Q: What does SevenNet-l3i5+D3(BJ) (machine-learned potential) give for AgSe2O5 (space group C2/c, monoclinic) (biaxially strained by -3% in the (001) plane)?
A: The cell volume per atom is 15.2 Å^3/atom.

Q: What does CAM-B3LYP give for MgVO3 (space group Cmcm, orthorhombic)?
A: The total magnetic moment per atom is 0.20 Bohr magnetons per atom.

Task: estimate the MACE-MPA-0 (machine-learned potential) result for Sr2TaNbN2O4 (space group P4bm, tetragonal).
Answer: Hill-averaged shear modulus GH 83.38 GPa, Young's modulus (Voigt–Reuss–Hill average) 208.6 GPa, highest Γ-point phonon frequency of the simulation cell 932.6 cm^-1, energy difference ΔE with respect to the I4 ordered configuration 0.303 meV atom⁻¹, Poisson's ratio νH in the Hill approximation 0.251 and longitudinal sound speed in the polycrystalline material 6.169 km/s

Task: estimate the MS-PBEl result for La2PdMgSb2O2 (space group P-4m2, tetragonal) (remark: doubtful: it includes the strain energy of another functional's geometry).
Answer: ΔEf -1.89 eV atom⁻¹